DFT results

At the r2SCAN+rVV10 level, Ag3F2 [C2/m] shows an average volume per atom of 15.7 Å³/atom.

According to r2SCAN, Ga5In7O18 [P-62m] has an average volume per atom of 11.8 Å³/atom.

According to r2SCAN+rVV10, GeOsS [P21/c] has an average volume per atom of 16.0 Å³/atom.

At the r2SCAN level, AcRhSi3 [C2/m] shows an average volume per atom of 18.9 Å³/atom.